| formula | space group | system | theory | remark | net spin moment of the cell [μB] | largest spin moment on one atom [μB] |
|---|---|---|---|---|---|---|
| Al$_{2}$SnWO$_{8}$ | Cm, #8 | Al$_\text{i}$ (q = 0) center, periodic cell with 36 atoms | DFT (r2SCAN) | doubtful | 0.000 | 0.000 |